Formula  Space group  Method  Remark  ΔHf [eV atom⁻¹]
HfSc2Ge2  P4/mbm, No. 127  hybrid DFT (HSE06)  doubtful: it includes the strain energy of another functional's geometry  -0.8
PtRh2Ru  I4/mmm, No. 139  r²SCAN+SOC  doubtful: it includes the strain energy of another functional's geometry  0.0
Be3HgMgZnTe6  Cm  hybrid DFT (HSE06)  -  -0.5
In2La6CN  Fm-3m, No. 225  LAK  -  -0.8